Calculations on orthorhombic Ti2Nb3Al3 (space group #47) with r2SCAN yield a worst-axis ρ0λ of 17.5 ×10⁻¹⁶ Ω m². With r2SCAN, we obtain for Sr3Ca3Pd4 (space group Amm2) an ε2 at 0.5 eV excluding the intraband (Drude) term of 60, an ε2 at 0.75 eV excluding the intraband (Drude) term of 33, an ε2 at 1 eV excluding the intraband (Drude) term of 33, an ε2 at 1.25 eV excluding the intraband (Drude) term of 35, an ε2 at 1.5 eV excluding the intraband (Drude) term of 21 and an ε2 at 2 eV excluding the intraband (Drude) term of 11. With r2SCAN, we obtain for α-Tm2Si2O7 a formation energy per atom of -3.54 eV per atom. Calculations on tetragonal CsK2TaTe4 (space group #121) with r2SCAN+rVV10 yield a n(Te 5s) per atom summed over filled states of 1.8, a band center ε_5s − E_VBM of occupied Te states of -10.03 eV, a n(Te 5p) per atom summed over filled states of 4.8 and a band center ε_5p − E_VBM of occupied Te states of -1.45 eV. Calculations on orthorhombic Ba3NbP3O (space group #62) with r2SCAN + spin-orbit coupling yield a r2SCAN band gap with spin-orbit coupling of 1.38 eV. Calculations on orthorhombic ScAuZn (space group #71) with r2SCAN yield a formation energy per atom of -0.64 eV per atom. Calculations on V4Ir5Zn (space group P4/mmm) with r2SCAN yield a mean Bader basin volume V_Bader of V of 8.9 Å3, a mean Bader basin volume V_Bader of Ir of 18.3 Å3 and a mean Bader basin volume V_Bader of Zn of 10.3 Å3. With r2SCAN, we obtain for orthorhombic Ni3Rh2Ga8 (space group #65) a n(Ni 3d) per atom summed over filled states of 8.9, a Ni 3d-band center vs. EF (occupied states) of -2.32 eV, a n(Rh 4d) per atom summed over filled states of 8.4, a Rh 4d-band center vs. EF (occupied states) of -3.02 eV, a n(Ga 4s) per atom summed over filled states of 1.1 and a Ga 4s-band center vs. EF (occupied states) of -7.18 eV. Calculations on monoclinic Y2IrGa2 (space group #12) with r2SCAN yield a G of 44.8 GPa, a Young's modulus E of 116 GPa, a Poisson ratio of 0.29, a mass per unit volume of 8.02 g/cm³, a bulk modulus of 93.2 GPa and a universal anisotropy index A^U of 0.51. Calculations on Pr5Ir4Sn10 (space group P4/mbm) with r2SCAN yield a nearest-neighbour bond length d(Ir–Sn) of 2.63 Å and a nearest-neighbour bond length d(Pr–Sn) of 3.16 Å. Calculations on triclinic C15H18N2O4S (space group #2) with r2SCAN+rVV10 yield a formation energy per atom of -0.28 eV per atom. Calculations on monoclinic Sc2Pt2Al3Ge (space group #8) with r2SCAN yield an average interband contribution to Im(ε) in the 800–2500 nm range of 26. Calculations on tetragonal Sc4MgNi5 (space group #123) with r2SCAN yield a CIE L* of 68, a CIELAB a* (+ red, − green) of 8, a CIELAB yellow-blue coordinate b* of 0.00 and a C*ab of 8. With r2SCAN, we obtain for hexagonal GeNb3S6 (space group #193) an ε2 at 0.5 eV excluding the intraband (Drude) term of 6.4, an ε2 at 0.75 eV excluding the intraband (Drude) term of 2.4, an ε2 at 1 eV excluding the intraband (Drude) term of 1.8, an ε2 at 1.25 eV excluding the intraband (Drude) term of 0.97, an ε2 at 1.5 eV excluding the intraband (Drude) term of 0.60 and an ε2 at 2 eV excluding the intraband (Drude) term of 8.1. Calculations on monoclinic SrPu2O8 (space group #12) with r2SCAN shifted to the HSE06 gap yield a 589 nm refractive index along an indicatrix axis inclined at 45° to a of 2.02, a n (λ = 589 nm, E at 33° to c) of 2.12 and a refractive index nb at 589 nm of 2.68. With r2SCAN, we obtain for hexagonal Ni2NbGa (space group #194) a Re εr at 633 nm wavelength of 25 and an imaginary part of the relative permittivity at 633 nm of 34.